First-principles data

Compound; Space group; measured; Theory; Heat of formation [eV atom⁻¹]
GaO2Rb; I-42d; -; r2SCAN meta-GGA; -2.0
Ca2NNa2; R-3m; -; optB86b-vdW; -0.5
potassium hexafluorobismuthate(V); Ia-3; -; r2SCAN+rVV10; -2.4
SrPd2Ga; R-3m; -; r2SCAN meta-GGA; -0.7
Te4Ti5; I4/m; -; r2SCAN meta-GGA; -0.8
S6Ti2Zr; R-3; -; r2SCAN+rVV10; -1.6
tetragonal silicon(IV) sulfide; I-42d; SiS2 (Ibam): formation enthalpy = -250.6 kJ/mol (298 K); r2SCAN+D4; -0.7
Cl2CsF; P4/mmm; -; r2SCAN+rVV10; -1.6
BaNbVO6; Pc; -; r2SCAN meta-GGA; -2.9
I2Mg2Po; R-3m; -; HSE06+D3; -1.0
Hf(CN2)2; P2/m; -; r2SCAN+D4; -0.5
F6He2MgNi; R-3; -; r2SCAN+U; -1.9